Simulation summary

crystal; system; theory; remark; ⁶⁷Zn quadrupolar coupling constant C_Q [MHz]
a-InGaZnO4 cooled at a rate of 270 × 10¹² K/s; "Zn atom (bonded to 4 O; 3.01 Å from the defect) at interstitial H (charge -1; as H on metal; nearest metals Zn at 1.6 Å, In at 1.8 Å, Ga at 2.5 Å, Zn at 3.0 Å and In at 3.2 Å)"; LAK on r²SCAN geometries; "such values missed their lab check; a learned potential made the glass; usually not the lowest form at this charge"; 17.3